DFT results

Cu1 Ni1 P4 U2 (space group P2₁/m, no. 11), periodic 2/2 multilayer / HSE / density of states within about 0.4 eV of the Fermi level: 0.227 states/eV per atom / spin polarisation near the Fermi level: 25.77 % / largest spin moment on one atom: 1.816 μB
Cd1 Mo3 (space group Pm-3n, no. 223) / BLYP (remark: doubtful: the average over energy may be far from the value at the Fermi level itself, and can even change the other way) / density of states within about 0.4 eV of the Fermi level: 0.699 states/eV per atom
Fe2 In1 S2 (space group I4/mmm, no. 139) / PBEsol+SOC / density of states within about 0.4 eV of the Fermi level: 0.430 states/eV per atom
VCuIn (space group P4/nmm) / optB88-vdW / density of states within about 0.4 eV of the Fermi level: 0.566 states/eV per atom
Cd1 Hg1 S1 Se1 (space group R3m, no. 160), periodic 1/1 multilayer / DFT-LDA / density of states within about 0.4 eV of the Fermi level: 0.415 states/eV per atom
φ-AgIn₂ / LAK / density of states within about 0.4 eV of the Fermi level: 0.373 states/eV per atom
B1 C1 Y10 (space group P2₁/m, no. 11), periodic 2/2 multilayer / vdW-DF-C09 / density of states within about 0.4 eV of the Fermi level: 1.403 states/eV per atom
rocksalt InAs (space group Fm-3m, no. 225) / OFR2 / density of states within about 0.4 eV of the Fermi level: 0.513 states/eV per atom
Au1 Co1 Cu1 In1 (space group P4₂/mmc, no. 131) / HSE (remark: not the ground state; doubtful) / density of states within about 0.4 eV of the Fermi level: 0.385 states/eV per atom
TaRh (space group P4/mmm) / DFT-LDA / density of states within about 0.4 eV of the Fermi level: 0.781 states/eV per atom
Ge2 Nb5 Ru1 (space group P-4m2, no. 115) / GGA-PBEsol / density of states within about 0.4 eV of the Fermi level: 0.532 states/eV per atom
Al2 Co2 Sc1 (space group I4/mmm, no. 139) / HSE / density of states within about 0.4 eV of the Fermi level: 0.383 states/eV per atom